{"formula": "Ba3Ti2SnO9", "sg": "Cmmm", "xc": "SevenNet-0 (machine-learned potential)", "volume per atom [A^3/atom]": 13.6}
{"formula": "InGaAlN3", "sg": "P21", "case": "(001) surface plane, slab thickness = 14.7 Å", "xc": "HSE06@PBE", "CBM depth below vacuum [eV]": 4.16}
{"formula": "ThCr2Si2-type SrCo2P2", "case": "(101) surface plane, slab thickness = 7.1 Å", "xc": "WC", "WF [eV]": 3.93}
{"formula": "In4GaP5", "sg": "Imm2", "case": "(100) surface plane, slab thickness = 8.2 Å", "xc": "r²SCAN", "ionisation energy [eV]": 5.49}
{"formula": "AuInTe2", "sg": "R3m", "xc": "PBE", "volume per atom [A^3/atom]": 34.6}
{"formula": "Pd2GaSb", "case": "(100) film, about 7 Å thick (on the ordered crystal's own axes), with As for the outermost Sb", "xc": "PBE", "WF [eV]": 4.48}
{"formula": "tetragonal BaTiO3", "sg": "P4mm", "case": "neutral vacancy on the O sublattice (next to 2 Ti), relative to the pure elements, supercell of 30 atoms", "xc": "rSCAN", "remark": "doubtful: it includes the strain energy of another functional's geometry", "ΔEf [eV]": 6.00}
{"formula": "monoclinic As2Se3", "sg": "P21/c", "xc": "r2SCAN+D3(BJ)", "mean layer spacing [Å]": 4.998}
{"formula": "double perovskite Ba2ScNbO6", "sg": "Fm-3m", "case": "Hf substituting for Nb, 1 in 4", "xc": "TPSS", "calculated largest eigenvalue gap in the neighborhood of the Fermi level [eV]": 2.803, "calculated electronic gap between occupied and empty levels [eV]": 0.000}
{"formula": "ZrTaSiGe", "sg": "Pmmm", "xc": "PBEsol", "density of states within about 0.4 eV of the Fermi energy [states/eV per atom]": 0.505}
{"formula": "NaLiTaNbO6", "sg": "R3", "case": "neutral vacancy on the O sublattice (3-fold site), cell size N_atoms = 40", "xc": "HSE06@PBE", "calculated largest eigenvalue gap in the neighborhood of the Fermi level [eV]": 3.892, "calculated electronic gap between occupied and empty levels [eV]": 0.809}
{"formula": "CoNi2Cu", "sg": "P4mm", "case": "(110) surface plane, slab thickness = 7.1 Å", "xc": "PBE", "surface energy γ [J/m²]": 2.08}
{"formula": "Ti3SiC4", "sg": "P-43m", "xc": "PBEsol", "optical anisotropy Δn (ne − no)": 0.000}
{"formula": "CuZnAl4", "sg": "I422", "xc": "PET-OMAD-S (machine-learned potential)", "ΔHf [eV per atom]": -0.06}
{"formula": "half-Heusler TiCoSb", "case": "(110) surface plane, slab thickness = 12.5 Å", "xc": "PBEsol", "remark": "doubtful: it includes the strain energy of another functional's geometry", "surface energy γ [J/m²]": 2.14}
{"formula": "TaMoSe4", "sg": "P-6m2", "case": "neutral vacancy on the Se sublattice (next to 3 Mo), cell size N_atoms = 24", "xc": "r2SCAN+rVV10", "density of states within about 0.4 eV of the Fermi energy [states/eV per atom]": 0.446}